Simulation summary

[r²SCAN+rVV10] sulvanite-type Cu3VTe4: compression modulus = 37 GPa
[DFT-r2SCAN] V13S24 (space group R-3): volume = 18 A^3/atom
[DFT-HSE06] GdLu2H3O3 (space group P-6): enthalpy of formation = -2.3 eV atom⁻¹
[r²SCAN+rVV10] half-Heusler HfCoSb: volumetric mass density = 11.00 g/cm3, energy above the convex hull of competing phases = -251 meV atom⁻¹, crystal binding energy relative to isolated atoms = 5.53 eV atom⁻¹
[DFT-r2SCAN] Sc4Nb4F27 (space group P-1): volumetric mass density = 3.55 g/cm3, crystal binding energy relative to isolated atoms = 5.54 eV atom⁻¹
[DFT-r2SCAN] Na23Nb8O32 (space group P1) (remark: the magnetic order is undecided): maximum on-site magnetic moment = 0.56 μB, magnetisation μ0M = 0.02 T, ferromagnetic stabilization energy relative to the lowest competing magnetic order = 0.0 meV per magnetic atom
[DFT-r2SCAN] Sc2Mg3Pb3 (space group P63/mcm): compression modulus = 50 GPa
[DFT-r2SCAN] In12Ga4BiP15 (space group P-4m2): compression modulus = 69 GPa